wurtzite ZnO (P63mc)
functional: PBEsol+D3(BJ)
energy relative to the P42/mnm structure: -39.60 meV/atom